Simulation summary

Ca2WO5 (space group C2, monoclinic)
functional: BLYP
remark: doubtful
hole mass (harmonic mean over directions): 2.333 m_e